First-principles data

Al2FeRh (P4/mmm), (101)-oriented surface by PBEsol => surface formation energy 2.5 J m-2
NTi4 (Cmmm) by r2SCAN => volume 15 A^3/atom
orthorhombic cobalt ditelluride by r2SCAN => mass density 7.77 g/cm³, E_coh per atom 3.26 eV/atom, density of states at the Fermi level 0.254 per eV per atom; vs experiment: density = 8 g/cm³ (marcasite, from X-ray cell), cohesive energy = 3.1 eV per atom (marcasite, atomization enthalpy at 298 K, emf cell)
MoCrGa8 (Pm-3m), double counting: fixed, bands: pbesol, kelvin: 600 by PBEsol+DMFT at 600 K with a fixed double counting => magnetic-ion share of the DMFT DOS at the gap edge where that share is smaller (0 if gapless or if a wide band sets the gap) 0.00 %
As2FeMn (Pmc2_1) by r2SCAN => magnetic moment 0.0 μB/atom
CoGa2 (P4/mmm) by r2SCAN => volume 15 A^3/atom
NbTi2Zr (F-43m) by r2SCAN => volume 19 A^3/atom
CaNi4Si (Pmma), no spin by r2SCAN => volume 13 A^3/atom
antimony trisulfide (Sb2S3) (Cmc2_1) by r2SCAN+rVV10 => mass density 4.45 g/cm³, E_coh per atom 3.27 eV/atom; vs experiment: Sb2S3 (Pnma): cohesive energy = 3.12 eV per atom (heats of formation); Sb2S3 (stibnite, Pnma): density = 4.6276 g/cm³ (298 K, X-ray diffraction)
beta-MnO2 (P42/mnm) by r2SCAN+U => shear elastic modulus 119 GPa, tensile modulus 308 GPa
B2F3O3Sb (P-1) by r2SCAN+rVV10 => mass density 3.82 g/cm³, E_coh per atom 5.48 eV/atom
Al3CdSb5 (Pna2_1) by r2SCAN+rVV10 => magnetic moment 0.0 μB/atom